First-principles data

crystal, symmetry, system, theory, remark, formation energy [eV per atom], experiment
ordered Cd₀.₂Hg₀.₈Te, No. 119, -, DFT-PBEsol, -, -0.1, -
ZrSi₂O₆, No. 21, -, PW91, doubtful: it includes the strain energy of another functional's geometry, -3.0, -
ordered Cs₀.₅Rb₀.₅PbCl₃, No. 123, -, PET-OMAD-S+D3(BJ) (machine-learned potential), -, -1.6, -
MnAl2TiO6, R3, -, DFT-PBE, doubtful: it includes the strain energy of another functional's geometry, -2.7, -
CdSiO3, Cm, -, DFT (LDA), doubtful: it includes the strain energy of another functional's geometry, -2.1, CdSiO3 (phase not stated): formation enthalpy -1189 kJ/mol (298 K)
Ta₆AlSiC₄, No. 187, -, PBEsol+SOC, doubtful: it includes the strain energy of another functional's geometry, -0.6, -
Ho₄Co₃Ga₁₆, No. 123, -, DFT-PBE, -, -0.5, -
In₃As₂Sb, No. 1, -, DFT-r2SCAN, -, -0.3, -
ordered W₀.₂₅Mo₀.₇₅S₃, No. 6, -, r²SCAN+rVV10, doubtful: it includes the strain energy of another functional's geometry, -0.4, -
SnPbTe₂, No. 166, -, DFT-PBEsol, -, -0.3, -
Ge₄Si₅C₃, No. 156, -, PBE+D3(BJ), -, 0.7, -
rubidium hydrogen sulfide, No. 11, -, PBEsol+D3, -, -1.0, "RbHS (R-3m): formation enthalpy -62.4 kcal/mol, or -0.902 eV/atom (298 K)"
TaWSe₄, -, sheet, PET-OMAD-S (machine-learned potential), -, -0.7, -
In₃GaAl₃P₇, No. 160, -, MACE-MPA-0 (machine-learned potential), -, -0.4, -
CoNi₃Al₄, No. 146, -, BLYP, -, -0.6, -
TiSnSe₄, No. 156, -, PBE+D3(BJ), -, -0.7, -